| Formula | Symmetry | Method | Result |
|---|---|---|---|
| calcium magnesium arsenide (CaMg2As2) | P-3m1 | DFT (r2SCAN) | B/G 1.35; longitudinal sound velocity 5.66 km/s; speed of sound (transverse waves) 3.45 km/s; average speed of sound 3.81 km/s; θ_Debye 398 K; amorphous limit of the lattice thermal conductivity 0.86 W/mK |
| C12H8CdN4O2 | P21/c | r2SCAN+rVV10 | number of 2p electrons per nitrogen atom in filled states 3.5; centre of gravity of the occupied N 2p states with respect to the top of the valence band -4.62 eV; number of 1s electrons per hydrogen atom in filled states 0.7; centre of gravity of the occupied H 1s states with respect to the top of the valence band -6.75 eV |